With r2SCAN, we obtain for fluorine interstitial defect at the interface of SiO2 with silicon (001), abrupt model (impurity sheet density 1.69×10¹⁴ cm⁻²) (remark: another sort of site lies lower; energies inside the insulator are largely the cost of charging the slab; an idealized interface; this method failed its lab check) an energy of an interstitial in Si away from the interface, relative to the main interface site of 1.51 eV, a relative energy of the impurity substituting for O at the interface, referenced to the main interface site of -0.17 eV, a ΔE (main interface site → interfacial interstitial site) of 0.00 eV, an interstitial site energy in the bulk-like region of SiO2, referenced to the main interfacial site of 2.10 eV and a substitutional impurity energy on the oxygen site in the bulk region of SiO2, referenced to the principal interface site of 2.15 eV.

With r2SCAN, we obtain for an interfacial P_Ge or P_Si defect in the Ge/Si(110) heterostructure (impurity sheet density 1.59×10¹⁴ cm⁻²) a relative energy E_rel on an interior Si lattice site (main interface site taken as zero) of -0.03 eV, a substitutional impurity energy in the fifth atomic plane of silicon, referenced to the principal interfacial site of -0.02 eV, a ΔE (substituting for Si in Si atomic layer 3, relative to the main interface site) of 0.00 eV, an E_rel (substitutional, Si atomic layer 2, main interface site = 0) of 0.00 eV, a substitutional impurity energy in the first atomic plane of silicon, referenced to the principal interfacial site of 0.05 eV and a substitutional impurity energy in the first atomic plane of germanium, referenced to the principal interfacial site of 0.09 eV.

Calculations on Sb in place of Ge at the interface of NiGe(212) on Ge(001) (1.55×10¹⁴ per cm²) with HSE06 (remark: the contact is strongly strained; an idealized interface; the same calculation in r2SCAN failed its lab check) yield a relative energy E_rel on an interior Ge lattice site (main interface site taken as zero) of 1.17 eV, a ΔE (substituting for Ge in Ge atomic layer 3, relative to the main interface site) of 0.42 eV, a substitutional impurity energy in the first atomic plane of germanium, referenced to the principal interfacial site of 0.00 eV and a substitutional impurity energy on the germanium site in the bulk region of NiGe, referenced to the principal interface site of 0.49 eV.

With r2SCAN, we obtain for Zr substituting for Ni at the type-A NiSi2(111)/Si(111) interface (impurity sheet density 1.95×10¹⁴ cm⁻²) (remark: another sort of site lies lower; an idealized interface; this method failed its lab check) an energy of an interstitial in Si away from the interface, relative to the main interface site of 1.12 eV, a relative energy E_rel on an interior Si lattice site (main interface site taken as zero) of 0.97 eV, a ΔE (main interface site → interfacial interstitial site) of -0.89 eV, an E_rel (Ni site, NiSi2 atomic layer 2, main interface site = 0) of 0.00 eV, an E_rel (replacing Si, NiSi2 atomic layer 3, ref. main interface site) of -0.86 eV and a substitutional impurity energy on the silicon site in the bulk region of NiSi2, referenced to the principal interface site of -1.05 eV.

With HSE06, we obtain for interstitial Na at the Ge/Si(111) interface (impurity sheet density 1.95×10¹⁴ cm⁻²) an energy of an interstitial in Si away from the interface, relative to the main interface site of 0.20 eV, a ΔE (main interface site → interfacial interstitial site) of 0.00 eV and an energy of an interstitial in Ge away from the interface, relative to the main interface site of 0.06 eV.

With r2SCAN, we obtain for interstitial chlorine at the interface between C49-TiSi2(010) and Si(001) (impurity sheet density 1.69×10¹⁴ cm⁻²) (remark: another sort of site lies lower; the contact is strongly strained; a lone dopant may differ; an idealized interface; this method failed its lab check) an energy of an interstitial in Si away from the interface, relative to the main interface site of 3.38 eV, a ΔE (main interface site → interfacial interstitial site) of 0.00 eV, an E(X_Si, first atomic layer of C49-TiSi2) − E(X, main interface site) of -0.79 eV, an interstitial impurity energy in bulk C49-TiSi2 relative to the main interface site of 6.84 eV and a segregation-profile energy at the Si site in the bulk-like region of C49-TiSi2, zero at the main interface site of 2.94 eV.

With HSE06, we obtain for Al substituting for Ga at the Pt(311)/GaN(10-10) interface (impurity sheet density 2.02×10¹⁴ cm⁻²) (remark: an idealized interface; the same calculation in r2SCAN failed its lab check on Si and Ge) a substitutional impurity energy on the gallium site in the bulk region of GaN, referenced to the principal interface site of 0.08 eV, an E_rel (replacing Ga, GaN atomic layer 3, ref. main interface site) of 0.06 eV and an E_rel (Ga site, GaN atomic layer 2, main interface site = 0) of 0.00 eV.

With r2SCAN, we obtain for interstitial hydrogen impurity at the interface between Au(001) and GaAs(001) (impurity sheet density 1.56×10¹⁴ cm⁻²) (remark: a lone dopant may differ; an idealized interface; this method failed its lab check on Si and Ge) an interstitial site energy in the bulk-like region of GaAs, referenced to the main interfacial site of 1.46 eV, a ΔE (main interface site → interfacial interstitial site) of 0.00 eV, an energy of an interstitial in Au away from the interface, relative to the main interface site of 0.52 eV and a relative energy E_rel on an interior Au lattice site (main interface site taken as zero) of 0.54 eV.

Calculations on Sn replacing Ge or Si at the interface between Si0.5Ge0.5 and the Si(110) substrate (impurity sheet density 1.19×10¹⁴ cm⁻²) with HSE06 (remark: the alloy is an ordered stand-in) yield a relative energy E_rel on an interior Si lattice site (main interface site taken as zero) of 0.01 eV, a ΔE (substituting for Si in Si atomic layer 3, relative to the main interface site) of 0.00 eV, a substitutional impurity energy in the first atomic plane of silicon, referenced to the principal interfacial site of 0.00 eV and a substitutional impurity energy on the silicon site in the bulk region of Si0.5Ge0.5, referenced to the principal interface site of 0.02 eV.

Calculations on Ge substituting for Si at the NiSi(100)/Si(111) interface (impurity sheet density 1.3×10¹⁴ cm⁻²) with r2SCAN (remark: the contact is strongly strained; an idealized interface; this method failed its lab check) yield a relative energy E_rel on an interior Si lattice site (main interface site taken as zero) of 0.01 eV, an energy at the substitutional site in the sixth Si atomic layer relative to the main interface site of 0.00 eV, a ΔE (substituting for Si in Si atomic layer 3, relative to the main interface site) of 0.00 eV, a substitutional impurity energy in the first atomic plane of silicon, referenced to the principal interfacial site of 0.12 eV and a substitutional impurity energy on the silicon site in the bulk region of NiSi, referenced to the principal interface site of 0.44 eV.

With HSE06, we obtain for As substituting for Ge at the NiGe(101)/Ge(111) interface (impurity sheet density 1.79×10¹⁴ cm⁻²) (remark: a lone dopant may differ; an idealized interface; the same calculation in r2SCAN failed its lab check) a relative energy E_rel on an interior Ge lattice site (main interface site taken as zero) of 1.37 eV, a ΔE (substituting for Ge in Ge atomic layer 3, relative to the main interface site) of 1.07 eV, an energy with respect to the main interfacial site when replacing germanium in the first atomic layer of NiGe of 0.00 eV and a substitutional impurity energy on the germanium site in the bulk region of NiGe, referenced to the principal interface site of 0.64 eV.

With HSE06, we obtain for substitutional Y on the Ni site at the NiSi(001)/Si(001) interface (impurity sheet density 1.12×10¹⁴ cm⁻²) (remark: another sort of site lies lower; the contact is strongly strained; an idealized interface; the same calculation in r2SCAN failed its lab check) a relative energy of the impurity substituting for Ni at the interface, referenced to the main interface site of 0.00 eV and a substitutional impurity energy on the nickel site in the bulk region of NiSi, referenced to the principal interface site of 3.52 eV.

With HSE06, we obtain for H as an interstitial at the interface of MoSi2(001) on Si(110) (1.59×10¹⁴ per cm²) (remark: the contact is strongly strained; an idealized interface; the same calculation in r2SCAN failed its lab check) an energy of an interstitial in Si away from the interface, relative to the main interface site of 1.81 eV, a ΔE (main interface site → interfacial interstitial site) of 0.00 eV and an interstitial site energy in the bulk-like region of MoSi2, referenced to the main interfacial site of 0.98 eV.

With HSE06, we obtain for C substituting for Si at the Ti5Si3(10-11)/Si(001) interface (impurity sheet density 1.69×10¹⁴ cm⁻²) (remark: another sort of site lies lower; the contact is strongly strained; a lone dopant may differ; an idealized interface; the same calculation in r2SCAN failed its lab check) a relative energy E_rel on an interior Si lattice site (main interface site taken as zero) of 1.14 eV, a ΔE (substituting for Si in Si atomic layer 3, relative to the main interface site) of 0.42 eV, an E_rel (replacing Si, Ti5Si3 atomic layer 3, ref. main interface site) of 0.00 eV, a ΔE (main interface site → interfacial interstitial site) of -0.69 eV and a substitutional impurity energy on the silicon site in the bulk region of Ti5Si3, referenced to the principal interface site of 1.41 eV.

Calculations on As in place of Si at the interface of NiSi2(111) on Si(111), type A (1.95×10¹⁴ per cm²) with r2SCAN (remark: an idealized interface; this method failed its lab check) yield a relative energy E_rel on an interior Si lattice site (main interface site taken as zero) of 0.43 eV, an energy at the substitutional site in the sixth Si atomic layer relative to the main interface site of 0.37 eV, a ΔE (substituting for Si in Si atomic layer 3, relative to the main interface site) of 0.25 eV, an E_rel (substitutional, Si atomic layer 2, main interface site = 0) of 0.00 eV, a substitutional impurity energy in the first atomic plane of silicon, referenced to the principal interfacial site of 0.00 eV and an energy with respect to the main interfacial site when replacing silicon in the first atomic layer of NiSi2 of 0.18 eV.

With r2SCAN, we obtain for a substitutional Sc impurity (Al or In site) at the In0.5Al0.5As/InP(001) interface (impurity sheet density 1.43×10¹⁴ cm⁻²) a substitutional impurity energy on the indium site in the bulk region of InP, referenced to the principal interface site of 0.01 eV, an energy for In-site substitution in the seventh InP atomic plane with respect to the main interfacial site of 0.01 eV, an E_rel (replacing In, InP atomic layer 3, ref. main interface site) of 0.00 eV, an energy with respect to the main interfacial site when replacing indium in the first atomic layer of InP of 0.08 eV, a substitutional impurity energy on the indium site in the bulk region of In0.5Al0.5As, referenced to the principal interface site of 0.25 eV and a substitutional impurity energy on the aluminum site in the bulk region of In0.5Al0.5As, referenced to the principal interface site of 0.17 eV.

Calculations on Au(001)/β-Ga2O3(100) interface with Sn on the Ga site (impurity sheet density 2.83×10¹⁴ cm⁻²) with HSE06 (remark: a lone dopant may differ; an idealized interface; the same calculation in r2SCAN failed its lab check on Si and Ge) yield a substitutional impurity energy on the Ga site in bulk β-Ga2O3, relative to the main interface site of 1.64 eV, a layer-resolved substitution energy for Ga in atomic layer 4 of β-phase Ga2O3, with the main interface site as energy zero of 2.43 eV and a relative energy of the impurity substituting for Ga in the first β-Ga2O3 atomic layer, referenced to the main interface site of 0.00 eV.

With r2SCAN, we obtain for the Si/Si0.75Ge0.25(001) heterostructure with C replacing an interfacial Ge or Si atom (impurity sheet density 1.66×10¹⁴ cm⁻²) (remark: the alloy is an ordered stand-in) an E_rel (substitutional, Si atomic layer 2, main interface site = 0) of 0.00 eV and a relative energy E_rel on an interior Si lattice site (main interface site taken as zero) of 0.04 eV.

With r2SCAN, we obtain for S_Si substitutional impurity at the NiSi2(110)∥Si(110) interface (impurity sheet density 1.59×10¹⁴ cm⁻²) (remark: an idealized interface; this method failed its lab check) an energy with respect to the main interfacial site when replacing silicon in the first atomic layer of NiSi2 of 0.22 eV and a substitutional impurity energy on the silicon site in the bulk region of NiSi2, referenced to the principal interface site of 1.13 eV.

Calculations on interstitial Na at the GaAs/Ge(001) interface (impurity sheet density 1.55×10¹⁴ cm⁻²) with HSE06 yield an energy of an interstitial in Ge away from the interface, relative to the main interface site of 0.06 eV, a ΔE (main interface site → interfacial interstitial site) of -0.03 eV and an interstitial site energy in the bulk-like region of GaAs, referenced to the main interfacial site of 0.18 eV.

With HSE06, we obtain for SiO2/Si(001) abrupt interface with Se substituted for Si (impurity sheet density 1.69×10¹⁴ cm⁻²) (remark: another sort of site lies lower; energies inside the oxide are probably several eV too high; a lone dopant may differ; an idealized interface; this method failed its lab check) a relative energy E_rel on an interior Si lattice site (main interface site taken as zero) of 0.86 eV, an E_rel (substitutional, Si atomic layer 2, main interface site = 0) of 0.00 eV, a relative energy of the impurity substituting for O at the interface, referenced to the main interface site of -0.91 eV and a substitutional impurity energy on the silicon site in the bulk region of SiO2, referenced to the principal interface site of 7.47 eV.

With r2SCAN, we obtain for Te_Si substitutional impurity at the NiSi2(001)∥Si(001) interface (impurity sheet density 1.69×10¹⁴ cm⁻²) (remark: a lone dopant may differ; an idealized interface; this method failed its lab check) an E_rel (Si site, NiSi2 atomic layer 2, main interface site = 0) of 0.04 eV and a substitutional impurity energy on the silicon site in the bulk region of NiSi2, referenced to the principal interface site of 1.23 eV.

Calculations on Ge substituting for Si at the TaSi2(10-10)/Si(001) interface (impurity sheet density 1.12×10¹⁴ cm⁻²) with r2SCAN (remark: the contact is strongly strained; an idealized interface; this method failed its lab check) yield a relative energy E_rel on an interior Si lattice site (main interface site taken as zero) of 0.06 eV, an energy at the substitutional site in the sixth Si atomic layer relative to the main interface site of 0.05 eV, a ΔE (substituting for Si in Si atomic layer 3, relative to the main interface site) of 0.04 eV, an E_rel (substitutional, Si atomic layer 2, main interface site = 0) of 0.00 eV, a substitutional impurity energy in the first atomic plane of silicon, referenced to the principal interfacial site of 0.04 eV and a substitutional impurity energy on the silicon site in the bulk region of TaSi2, referenced to the principal interface site of 0.63 eV.

With HSE06, we obtain for Sn in place of Ge at the interface of Al(001) on Ge(001) (1.55×10¹⁴ per cm²) (remark: an idealized interface; the same calculation in r2SCAN failed its lab check) a relative energy E_rel on an interior Ge lattice site (main interface site taken as zero) of 0.18 eV, a ΔE (substituting for Ge in Ge atomic layer 3, relative to the main interface site) of 0.15 eV, an E_rel (substitutional, Ge atomic layer 2, main interface site = 0) of 0.00 eV and a substitutional impurity energy in the first atomic plane of germanium, referenced to the principal interfacial site of 0.02 eV.